DFT results

bulk diffusion of Mo in Ir by GGA-PBEsol (remark: the same calculation in r2SCAN missed its lab check) -> migration barrier of the pair of substitutional Mo and a vacancy on Ir sites 3.13 eV